{"compound": "Cu at the Σ11 (113)[1-10] symmetric tilt grain boundary in fcc Al", "system": "substituting for Al, 7.56 solute atoms per nm²", "method": "DFT (r2SCAN)", "remark": "the solute changed the boundary's structure", "minimum Cu-Al distance [angstrom]": 2.57, "shortest copper-copper distance [angstrom]": 2.82, "change in grain boundary normal expansion with respect to the clean boundary [angstrom]": -0.32}
{"compound": "CH2C(CH)CH2* → CH2C(CH)CH* + H* on Al/Ru-terminated RuAl(110)", "method": "rev-vdW-DF2", "remark": "this method missed its lab check", "activation energy (E_a) relative to the adsorbed reactant state [eV]": 0.59}
{"compound": "antiferrodistortive TiSrO3", "system": "substitutional Ir impurity at the Ti site, spin state with total moment 3 μB for defect charge +2 and 2 μB for defect charge +1", "method": "hybrid DFT (HSE06)", "remark": "the carrier changes its orbital on the way; depends on the cell's size; may include a distortion of the host itself; from an extrapolated curve; such barriers missed their lab check, and real ones can be far lower", "classical barrier for electron capture at charge state +2 (configuration-coordinate diagram) [eV]": 0.40}
{"compound": "gaseous BF(NH2)2", "system": "name: diaminofluoroborane", "method": "G0W0@ωB97X-D3(BJ)//ωB97X-D3(BJ)", "E_B of occupied level 1 (numbered from the HOMO, degenerate levels grouped) [eV]": 9.9, "E_B of occupied level 2 (numbered from the HOMO, degenerate levels grouped) [eV]": 11.6, "E_B of occupied level 3 (numbered from the HOMO, degenerate levels grouped) [eV]": 14.1, "E_B of occupied level 4 (numbered from the HOMO, degenerate levels grouped) [eV]": 15.6, "E_B of occupied level 5 (numbered from the HOMO, degenerate levels grouped) [eV]": 15.9, "E_B of occupied level 6 (numbered from the HOMO, degenerate levels grouped) [eV]": 16.0}
{"compound": "the gas-phase dissociative ionization e⁻ + SH(NMe2) → SH + NMe2⁺ (rearranged) + 2 e⁻", "method": "PBE0-D3(BJ)//ωB97X-D3(BJ)", "remark": "not checked against measurements", "0 K thermochemical limit for the reaction [eV]": 8.32}
{"compound": "amorphous 1:2:1 indium-gallium-zinc oxide", "system": "O atom (bonded to 1 In, 1 Ga and 2 Zn; 3.35 Å from the defect) at interstitial H (charge +1; as a hydroxyl; nearest metals Ga at 2.5 Å, In at 2.7 Å, In at 3.0 Å, Zn at 3.0 Å and Ga at 3.1 Å)", "method": "DFT (r2SCAN)", "remark": "not checked against measurements; a learned potential made the glass; without the cell's charged background, about 0.2 eV higher per unit of positive charge; with the core hole its sign may differ", "initial-state contribution to the O 1s binding energy shift from the average over O atoms in the defect-free film [eV]": 0.16, "O 1s binding energy shift in the initial-state approximation, relative to the same atom without the defect [eV]": -0.03}
{"compound": "a shorted capacitor of polar (Pca21) Hf0.5Zr0.5O2 (001) between Ti-ended TiN(111) electrodes", "system": "8 cation planes thick, ordered alloy, rock-salt TiN strained to fit the film, abrupt single-domain model, polarization counted from cubic fluorite, with Sc in place of all the outermost cations and 1/2 O removed for each outermost cation at its top interface, polarized toward the top interface", "method": "r2SCAN+rVV10", "remark": "not checked against measurements; electrons in the film probably pin an interface's barrier; the film became distorted at an interface; the reference film became distorted at an interface", "top-interface CBO shift from the stoichiometric-interface value [eV]": -0.03}
{"compound": "the reaction CH3CHI* → CH2CHI* + H* on Cu(111)", "method": "optB88-vdW//rev-vdW-DF2", "remark": "the same calculation in rev-vdW-DF2 missed its lab check; only an estimate, as no saddle converged; further bonds break past the saddle", "activation energy (E_a) relative to the adsorbed reactant state [eV]": 1.47}